Within HSE, a Na_{Ga} center in zinc-blende gallium arsenide (F-43m, cubic) (net charge -2 e) (remark: its small supercell probably lowers the symmetry) is found to have an on-site force constant of Na along the softest direction of 5.4 eV/Å², a middle eigenvalue of the on-site force-constant matrix of Na of 5.5 eV/Å² and a largest eigenvalue of the on-site force-constant matrix of Na of 5.5 eV/Å².
A Na_{Hf} center in m-hafnium oxide (net charge -3 e) was studied in r²SCAN, where its on-site force constant of Na along the softest direction equals 5.6 eV/Å², its middle eigenvalue of the on-site force-constant matrix of Na equals 7.2 eV/Å² and its largest eigenvalue of the on-site force-constant matrix of Na equals 8.0 eV/Å².
Within HSE, a Na_{i} center in 4H-silicon carbide (4H structure, net charge +1) (remark: from a small supercell, whose images affect the defect strongly) is found to have an on-site force constant of Na along the softest direction of 16.7 eV/Å², a middle eigenvalue of the on-site force-constant matrix of Na of 24.2 eV/Å² and a largest eigenvalue of the on-site force-constant matrix of Na of 24.2 eV/Å².